[optB86b-vdW] sliding α-In2Se3 vdW bilayer (outer cation planes fourfold coordinated, initial stacking AbBcA BaCcB, final stacking AbBcA CbAaC), P⊥ = 0.5 GPa, sites bottom → top, anions uppercase (remark: not checked against measurements): monolayer C11^2D = 67.0 N/m, monolayer C12^2D = 26.5 N/m